DFT results

scheelite-type LiScF4
functional: r2SCAN
volume: 10.3 Å³ per atom

PrNiAs2 (#129)
functional: r2SCAN
volume: 19.9 Å³ per atom

Pb3Mg4TiO12 (#1)
functional: r²SCAN+rVV10
volume: 11.5 Å³ per atom

Pt2PbSn (P-6m2)
functional: PBEsol
volume: 20.9 Å³ per atom

ScRu2Sb (#225)
functional: r²SCAN+rVV10
volume: 15.8 Å³ per atom

Cs2PdPt2Se4 (#69)
functional: r²SCAN+rVV10
volume: 28.4 Å³ per atom

NiBe4Al (#160)
functional: r2SCAN
volume: 9.5 Å³ per atom

CsCu4TeSe2 (#129)
functional: r2SCAN
volume: 22.1 Å³ per atom